At the rev-vdW-DF2 level, the band of the Ga-O stretch of OH bonded to Ga (mixed with the rock of CH3 bonded to Ga; the higher in wavenumber of 2 such; one mode per cell) at the reacting site before the step O-GaMe2* + H2O → O-GaMe(OH)* + CH4 (earlier: GaMe3 binds at O-H and loses Me as CH4) on amorphous InGaZnO4 surface model (OH coverage = 6.9 nm⁻²) (cell area 1.2 nm²) (remark: one small patch, and a learned potential made the glass) shows a mean bond distance of the stretching bonds of 1.802 angstrom. According to DFT (PBEsol), the band of the C-H stretch of CH3 bonded to N (the 3rd highest in wavenumber of 3 such; one mode per cell) at the reacting site after the step SiMe3* → SiMe2* + Me* (earlier: SiMe3(NMe2) dissociates at its bond to NMe2) on bare Ru(0001) (1.0 nm² cell) (remark: the product may have lower forms) has a mean bond distance of the stretching bonds of 1.131 angstrom. According to DFT (PBEsol), the band of the symmetric O-C stretch of CH bonded to two O (one mode per cell) at the reacting site after the step O-Ru(C5H5)* + HCOOH → O-Ru(O2CH)* + CpH (earlier: RuCp2 binds at O-H and loses Cp as CpH) on α-cristobalite SiO2(101) with 4.9 single silanols per nm² (1.6 nm² cell) (remark: the product may have lower forms) has a mean bond distance of the stretching bonds of 1.278 angstrom. At the r2SCAN+rVV10 level, the band of the C-C stretch of CH3 bonded to C (one mode per cell) at the reacting site after the step O-H* + ZnEt2 → O-ZnEt* + C2H6 on hydroxylated m-HfO2(-111) surface (OH coverage: 2.3 nm⁻² terminal, 2.3 nm⁻² bridging) (cell area 1.3 nm²) (remark: the product may have lower forms) shows a mean bond distance of the stretching bonds of 1.535 angstrom and a Cartesian interatomic force constant along the bond of 17.3 eV/Å². At the DFT (PBEsol) level, the band of the Al-O stretch of OH bonded to two Al (mixed with the antisymmetric Si-C stretch of CH3 bonded to Si; 2 modes per cell) at the reacting site before the step O-H* + O-SiMe2(NMe2)* → (O)2SiMe2* + HNMe2 (earlier: SiMe2(NMe2)2 binds at O-H and loses NMe2 as HNMe2) on hydroxylated α-Al2O3(0001) surface with 15.3 bridging OH groups per nm² (cell area 1.4 nm²) shows a mean bond distance of the stretching bonds of 1.822 angstrom. At the r2SCAN+rVV10 level, the band of the antisymmetric N-H stretch of weakly hydrogen-bonded NH2 bonded to Hf and Si (one mode per cell) at the reacting site before the step N-Hf(NH2)(NEtMe)2* + NH3 → N-Hf(NH2)2(NEtMe)* + HNEtMe (earlier: Hf(NEtMe)4 binds at N-H and loses NEtMe as HNEtMe, then NH3 replaces the grafted group's NEtMe with NH2, releasing HNEtMe) on β-Si3N4(0001) surface terminated with 6.0 NH2 and 6.0 NH per nm² (cell area 1.5 nm²) shows a mean bond distance of the stretching bonds of 1.016 angstrom, a Cartesian interatomic force constant along the bond of 40.3 eV/Å² and a hydrogen-to-nitrogen distance in the hydrogen bond of 2.58 angstrom. According to r2SCAN+rVV10, the band of the Ge-H stretch of GeH bonded to Ge and two Si (one mode per cell) at the reacting site after the step O-H* + Hf(NMe2)4 → O-Hf(NMe2)3* + HNMe2 on Si0.5Ge0.5(100) dimer row with OH on Si and H on Ge in every dimer, alternating side to side (cell area 1.2 nm²) (remark: one random arrangement of the alloy; the product may have lower forms) has a mean bond distance of the stretching bonds of 1.549 angstrom and a Cartesian interatomic force constant along the bond of 14.2 eV/Å². According to r2SCAN+rVV10, the band of the C-H stretch of CH3 bonded to Mo and Si (the 3rd highest in wavenumber of 3 such; one mode per cell) at the reacting site after the step SiHMe3 → SiMe3* + H* on clean Mo(110) (cell area 1.1 nm²) (remark: the product may have lower forms) has a mean bond distance of the stretching bonds of 1.129 angstrom and a Cartesian interatomic force constant along the bond of 20.6 eV/Å². At the r2SCAN+rVV10 level, the band of the Si-C stretch of CH3 bonded to Si (mixed with the wag of SiH2 bonded to C and Ge; one mode per cell) at the reacting site after the step SiH3CH3(g) → SiH2CH3* + H* (at the two atoms of one dimer (bare Ge and bare Ge)) on clean Ge(001)-2×1 (2.6 nm² cell) (remark: the product may have lower forms) shows a mean bond distance of the stretching bonds of 1.870 angstrom, a Cartesian interatomic force constant along the bond of 14.4 eV/Å² and a weight of the assigned motion in the band of 79 %. According to r2SCAN+rVV10, the band of the symmetric W-N stretch of N bonded to two C and two W (mixed with the motion of the slab's own bonds; one mode per cell) at the reacting site after the step SiMe3(NMe2) → SiMe3* + NMe2* on clean W(110) (cell area 1.1 nm²) (remark: the product may have lower forms) has a mean bond distance of the stretching bonds of 2.213 angstrom, a Cartesian interatomic force constant along the bond of 4.8 eV/Å² and a weight of the assigned motion in the band of 50 %. According to DFT (PBEsol), the band of the Si-H stretch of SiH bonded to three Si (mixed with the Ge-H stretch of GeH3 bonded to Si; 3 modes per cell) at the reacting site after the step Ge2H6(g) → GeH3* + GeH3* (at two bonded surface atoms (bare Si and bare Ge)) on otherwise H-terminated Si(110) (cell area 1.3 nm²) (remark: the product may have lower forms) has a mean bond distance of the stretching bonds of 1.507 angstrom.